* HfNb5C4 [C2/m]: PBEsol lowest ω_opt(Γ) (< 0 if imaginary) 137.2 cm^-1
* TaPd5Al4 [P4/mmm]: PET-OMat-S (machine-learned potential) lowest ω_opt(Γ) (< 0 if imaginary) 54.94 cm^-1
* Ge4S2SeTe [R3m]: PBEsol lowest ω_opt(Γ) (< 0 if imaginary) 48.45 cm^-1
* LaRuPdSi2 [I-4m2]: PET-MAD-S 1.6 (machine-learned potential) lowest ω_opt(Γ) (< 0 if imaginary) 106.3 cm^-1
* Sc4GaAlN2 [P-6m2]: PET-OMAD-S (machine-learned potential) lowest ω_opt(Γ) (< 0 if imaginary) 78.67 cm^-1
* Pd2CuIn [I4/mmm]: PET-OMat-S (machine-learned potential) lowest ω_opt(Γ) (< 0 if imaginary) 112.7 cm^-1
* RhCo2 [P4/nmm]: SevenNet-l3i5 (machine-learned potential) lowest ω_opt(Γ) (< 0 if imaginary) 109.5 cm^-1
* PdSnS [Pca21]: PBEsol lowest ω_opt(Γ) (< 0 if imaginary) 82.25 cm^-1
* PtAgCu5Al [R3m]: EAM (force field) lowest ω_opt(Γ) (< 0 if imaginary) 70.43 cm^-1
* Ru2Co5 [R-3m]: PBEsol lowest ω_opt(Γ) (< 0 if imaginary) 69.94 cm^-1
* Cr3Rh4 [I4/mmm]: PBEsol lowest ω_opt(Γ) (< 0 if imaginary) 46.86 cm^-1
* Cu2HfSSe2 [C2/m]: PBEsol lowest ω_opt(Γ) (< 0 if imaginary) 40.50 cm^-1
* Hg2Zn3Se3Te2 [R3m]: Stillinger-Weber (force field) lowest ω_opt(Γ) (< 0 if imaginary) 26.79 cm^-1
* Pb5S3Te2 [R-3m]: MACE-MPA-0 (machine-learned potential) lowest ω_opt(Γ) (< 0 if imaginary) -26.99 cm^-1
* Pd6AlSn2 [P-62m]: PBEsol lowest ω_opt(Γ) (< 0 if imaginary) 81.15 cm^-1
* YCo2Zn [R3m]: SevenNet-l3i5 (machine-learned potential) lowest ω_opt(Γ) (< 0 if imaginary) 102.5 cm^-1